Calculated properties

Formula & Method & Remark & log10 of an upper bound on the high-pressure rate constant in s⁻¹ at 200 °C & log10 of an upper bound on the high-pressure rate constant in s⁻¹ at 300 °C & log10 of an upper bound on the high-pressure rate constant in s⁻¹ at 400 °C \\
\hline
gas-phase reaction InF2Cl → InFCl + F & a collision-limit estimate on ωB97M(2)//PBE0-D3(BJ) & not checked against measurements & -30.5 & -22.2 & -16.3 \\